Computed values

HfGeO4 [Pmn21] by GGA-PBEsol -> static dielectric constant 20.2
Rb2Li2Cd2Se3S [No. 5] by r²SCAN -> static dielectric constant 10.3
Ba2LiAuO4 [No. 123] by GGA-PBEsol (remark: doubtful) -> static dielectric constant 22.0
LiSb3O4Br2 [No. 38] by r²SCAN -> static dielectric constant 42.3
CsRbBr4 [C2/m] by GGA-PBEsol -> static dielectric constant 10.1
InAlPSb [No. 26] by GGA-PBEsol (remark: doubtful) -> static dielectric constant 14.4
KB2BiO6 [R-3] by GGA-PBEsol -> static dielectric constant 8.6
InCdGaF6 [No. 149], +3.6% biaxial strain in the (0001) plane by GGA-PBEsol -> static dielectric constant 12.4
In2S3 (indium sulfide) [No. 70] by GGA-PBEsol (remark: doubtful) -> static dielectric constant 26.1; vs observed: In2S3 (I41/amd): static permittivity 13.5
SrNbNO2 [No. 99], +3% shear strain between [100] and [001] by r²SCAN -> static dielectric constant 23.1
rhombohedral potassium niobate, +2% biaxial strain in the (0001) plane by r²SCAN -> static dielectric constant 26.1; vs observed: unstrained KNbO3 (perovskite, Amm2): static permittivity 700 (298 K)
KAuCdS2 [P2/c] by r²SCAN -> static dielectric constant 9.4